Calculated properties

C₅H₄N₂O₇U (No. 14) was studied in r²SCAN+rVV10, where its 6d orbital population per U atom (occupied states) equals 1.7, its occupied U 6d band centre relative to the VBM equals -3.19 eV, its 5f orbital population per U atom (occupied states) equals 2.6, its occupied U 5f band centre relative to the VBM equals -1.46 eV, its 2p orbital population per C atom (occupied states) equals 2.4 and its occupied C 2p band centre relative to the VBM equals -4.86 eV.
RbPtIrO₆ (No. 149) was studied in r²SCAN shifted to the HSE06 gap, where its long-wavelength index of refraction equals 3.08, its ε∞ equals 9.46, its RI at 589 nm equals 3.84, its birefringence Δn at long wavelengths equals 1.270, its birefringence at 589 nm equals 2.134 and its photon energy at which the direct absorption coefficient reaches 1 μm⁻¹ equals 1.36 eV.
Within r2SCAN, LiYbW₂O₈ (No. 13) is found to have a stiffness coefficient c44 of 33.0 GPa, a stiffness coefficient c55 of 47.2 GPa, a stiffness coefficient c66 of 59.9 GPa, a stiffness coefficient c15 of -9.5 GPa, a stiffness coefficient c25 of 22.0 GPa and a stiffness coefficient c35 of -4.5 GPa.
Within r²SCAN+rVV10, Zr2TaTe6 (C2/m) is found to have a DOS at the Fermi level of 0.40 per eV per atom.
Within r2SCAN, ScAl (No. 55) is found to have a 3d-projected local density of states at the Fermi level per eV per scandium atom of 0.79 and a 3p-projected local density of states at the Fermi level per eV per aluminum atom of 0.15.
LaPd (No. 62) was studied in r2SCAN, where its La–Pd nearest-neighbor distance equals 3.03 Å.
Within r2SCAN, MgZn2Ga2 (I4/mmm) is found to have a wavelength of the reflectance dip of 490 nm and a reflectance at the dip of 55 %.
Within r2SCAN, ZnRu₂O₆ (No. 150) is found to have a volume of 10.2 Å³/atom.